Simulation summary

* SnBr2 (space group Pnma), -1.5% uniaxial strain along [001]: MS1 (remark: doubtful) hole effective mass m_h* harmonically averaged over directions 0.814 m_0
* rhombohedral CsBrF6 (space group R-3m), under uniaxial strain of +1.5% in the [0001] direction: HSE06 (remark: doubtful) hole effective mass m_h* harmonically averaged over directions 6.357 m_0
* hexagonal ordered Ge0.75Si0.25C (space group P-6m2): r²SCAN+rVV10 hole effective mass m_h* harmonically averaged over directions 0.654 m_0
* Mg3Nb2O8 (space group C2/m): r2SCAN (remark: doubtful) hole effective mass m_h* harmonically averaged over directions 3.096 m_0
* hexagonal CsY2TlTe4 (space group P-6m2), +2.4% isotropic strain within the (0001) plane: r2SCAN hole effective mass m_h* harmonically averaged over directions 0.636 m_0, ΔE vs. the undeformed cell 7.339 meV per atom, average in-plane normal stress (+ tensile, − compressive) 1.301 GPa
* cubic Li6PO5I (space group F-43m): LDA hole effective mass m_h* harmonically averaged over directions 3.058 m_0
* BiSb5Te9 (space group P3m1): r²SCAN+D3(BJ) hole effective mass m_h* harmonically averaged over directions 0.091 m_0, Hill-averaged shear modulus G_H 20.22 GPa, Young's modulus E in the Hill approximation 49.72 GPa, stiffness matrix element C11 75.81 GPa, stiffness matrix element C12 18.71 GPa
* cubic CO2 (space group Pa-3), uniaxially strained by +3% along [110], zero transverse strain: r²SCAN+rVV10 hole effective mass m_h* harmonically averaged over directions 5.393 m_0
* rhombohedral SrPbSSe (space group R3m): PBEsol hole effective mass m_h* harmonically averaged over directions 0.343 m_0, Hill-averaged shear modulus G_H 29.38 GPa, Young's modulus E in the Hill approximation 74.30 GPa, stiffness matrix element C11 88.16 GPa, stiffness matrix element C12 27.63 GPa
* triclinic C6H17SbN2O5 (space group P-1): rVV10 (remark: doubtful) hole effective mass m_h* harmonically averaged over directions 8.594 m_0
* hexagonal HfSSe (space group P63mc): LDA+SOC hole effective mass m_h* harmonically averaged over directions 0.256 m_0
* monoclinic RbAg3S2 (space group C2/m): AM05 hole effective mass m_h* harmonically averaged over directions 0.776 m_0